First-principles data

## Ti3MoC3N [R3m], B_{C} (site 1 of 3), 1/12 substitution
DFT (r2SCAN) results
a-axis length: 3.048 Å
lattice parameter c: 29.97 Å
⟨d⟩ from the doped site to its 6 NNs: 2.178 Å
change in cell volume per atom: 0.524 %

## UNi2 [P63/mmc]
DFT (r2SCAN) results
calculated electronic band gap: 0.00 eV
experiment: band gap = 0 eV (hexagonal Laves, a metal, no gap)

## SrAg2Te2 [C2/c], (001) slab, 13.5-Å-thick slab
r2SCAN+D3(BJ)-ATM results
ionization potential (IP): 4.76 eV

## YScB4 [P6/mmm], V_{Y}^{×}, 24-atom supercell, elemental reference states
PET-OMat-S (machine-learned potential) results
E_form: 3.89 eV

## In4Ga3P3Sb4 [P1]
DFT (r2SCAN) results
calculated maximum gap around the Fermi energy: 0.252 eV
calculated gap between the highest occupied and lowest unoccupied levels: 0.252 eV

## VSi2 (vanadium disilicide) [I4/mmm], Pb_{Si}, 1/18 substitution
DFT (r2SCAN) results
substitution energy E_sub: 3.59 eV

## W2Mo3S4Se6 [Cm], sheet, 2 layers
r2SCAN+D3(BJ) results
average nearest-neighbor distance ⟨dNN⟩: 2.450 Å
distance between the outermost atomic planes: 9.944 Å
mean interlayer d-spacing: 6.433 Å

## La2Ni3GaGe4 [P-4m2], Ge_{Ni}^{×} (4-fold site), 30 atoms per supercell
DFT (r2SCAN) results
D(E) averaged from about 0.4 eV below to about 0.4 eV above EF: 0.345 states/eV per atom

## Y2SiSe [R-3m], (10-10) slab, 7.0-Å-thick slab
DFT (r2SCAN) results
average nearest-neighbor distance ⟨dNN⟩: 2.795 Å
distance between the top and bottom atomic planes of the slab: 7.000 Å
minimum distance between any two atoms: 2.661 Å

## β-tellurium trioxide, B_{Te}, 1/8 substitution
DFT (r2SCAN) results
total spin moment per cell: 1 μ_B
maximum local spin moment: 0.371 μ_B

## MnIr5, (010)-oriented slab, with a thickness of about 11 Å
DFT (LDA) results
D(E) averaged from about 0.2 eV below to about 0.2 eV above EF: 1.070 states/eV per atom
degree of spin polarisation around EF: 8.92 %
maximum local spin moment: 1.744 μ_B

## SnSi3CGe3 [Pm], P_{Ge} (site 3 of 6), 1/12 substitution
DFT (r2SCAN) results
a-axis length: 7.727 Å
b: 3.820 Å
lattice parameter c: 11.28 Å
⟨d⟩ from the doped site to its 4 NNs: 2.408 Å
change in cell volume per atom: -0.805 %

## IrB3 [P6_3/mmc], (11-20) slab, 4.4-Å-thick slab
hybrid DFT (HSE06) results
remark: doubtful
vacuum work function: 5.26 eV

## NbPtS2Se2 [Pm], 2D sheet, 3 layers thick
HSEsol results
calculated electronic band gap: 0.00 eV

## MgLuScB6 [P-6m2]
PET-MAD-S 1.6 (machine-learned potential) results
cell volume per atom: 10.3 A^3/atom

## MgO2 (magnesium peroxide) [Pa-3], Bi_{Mg}, 1/16 substitution
OFR2 results
total spin moment per cell: 0.999 μ_B
maximum local spin moment: 0.401 μ_B